DFT results

| Compound | Method | Remark | Result |
|---|---|---|---|
| BaCu$_{2}$S$_{2}$(100) (Pnma) covered by AgLaOS(001) (P4/nmm) | r2SCAN+rVV10 | - | work of separation per unit area 1.56 J m⁻²; minimum distance across the interface d$_{min}$ 2.17 Å; dipole-induced potential shift at the interface -1.03 eV |
| Si$_{2}$N$_{2}$O(110) (Cmc2$_{1}$) covered by InGaZnO$_{4}$(11-20) (R3m) | r2SCAN+rVV10 | - | work of separation per unit area 2.20 J m⁻²; minimum distance across the interface d$_{min}$ 1.63 Å; dipole-induced potential shift at the interface -1.36 eV |
| CuPd(110) on top of zircon-type HfSiO$_{4}$(100) | r2SCAN+rVV10 with HSE06 band edges | - | φ$_{Bn}$ 2.93 eV |
| Ir(001) on top of rutile-type SnO$_{2}$(100) | r2SCAN+rVV10 | this method failed a lab check: a work of adhesion's change between two substrates | interface separation energy 2.29 J m⁻²; min(W$_{sep}$, 2γ_metal) 2.29 J m⁻²; equilibrium contact angle 111 ° |
| Ti(10-10) (P6$_{3}$/mmc) covered by SiO$_{2}$(01-11) (P3$_{2}$21) | r2SCAN+rVV10 | this method missed its lab check | bulk-crystal DC dielectric constant of the film material in the thickness direction 4.59; bulk electronic dielectric constant of the film material normal to the interface 2.44 |
| crystalline Nb$_{3}$Ru/a-ZrO$_{2}$ interface, interfacial oxygen 4.5 nm⁻² | r²SCAN | a learned potential made the glass | metal work function after separation from the dielectric 4.925 eV; unrelaxed work of separation 3.388 J m⁻² |
| V/c-BN(001) contact | r2SCAN with HSE06 band edges | this method failed its lab check | φ$_{Bn}$ 2.87 eV; φ$_{Bp}$ 2.91 eV |
| ZrSe$_{2}$(0001) (P-3m1)/CaWO$_{4}$(112) (I4$_{1}$/a) heterojunction | r2SCAN+rVV10 with HSE06 band edges | - | valence band offset of ZrSe$_{2}$ with respect to CaWO$_{4}$ 2.55 eV; conduction band offset of ZrSe$_{2}$ with respect to CaWO$_{4}$ -2.19 eV |
| interface between a-Ta$_{0.8}$Si$_{0.2}$O$_{1.46}$N$_{0.63}$ and GaN | r2SCAN with hybrid band edges | a learned potential made the glass; this method failed a lab check: barrier for electrons | conduction band offset of Ta$_{0.8}$Si$_{0.2}$O$_{1.46}$N$_{0.63}$ with respect to GaN 0.994 eV |
| ScRh3 on c-BN(001) | r2SCAN with HSE06 band edges | this method failed its lab check | φ$_{Bn}$ 3.35 eV; φ$_{Bp}$ 2.43 eV |
| PbGeO$_{3}$–CaTiO$_{3}$ heterointerface on CaTiO$_{3}$(001) | a dielectric-dependent hybrid + SOC | this method failed a lab check: barrier for electrons | conduction band offset of CaTiO$_{3}$ with respect to PbGeO$_{3}$ 2.226 eV |
| KLaTe$_{2}$(10-11) (R-3m)/LiTaO$_{3}$(11-20) (R3c) heterojunction | r2SCAN+rVV10 with HSE06 band edges | - | valence band offset of KLaTe$_{2}$ with respect to LiTaO$_{3}$ 3.37 eV; conduction band offset of KLaTe$_{2}$ with respect to LiTaO$_{3}$ 0.08 eV |
| AlAs–GaSb$_{0.0625}$As$_{0.9375}$ heterointerface on GaAs(001) | HSE06 + SOC | - | conduction band offset of GaSb0.0625As0.9375 with respect to AlAs -0.137 eV; valence band offset of AlAs with respect to GaSb0.0625As0.9375 -0.701 eV; computed E$_{g}$(AlAs) 1.971 eV; computed E$_{g}$(GaSb0.0625As0.9375) 1.133 eV |
| Ti$_{5}$Si$_{3}$/Ga$_{2}$AsSb(110) contact | r²SCAN | - | specific interface energy γ$_{i}$ 0.91 J m⁻² |
| amorphous Mg0.8Zr0.2O1.2 on 4H-SiC | dielectric-dependent PBE0 | a learned potential made the glass | computed forbidden gap width of the dielectric 5.902 eV |
| Lu$_{3}$Si$_{5}$/AlN(0001) contact | r2SCAN with HSE06 band edges | this method failed its lab check | φ$_{Bn}$ 2.65 eV; φ$_{Bp}$ 2.96 eV |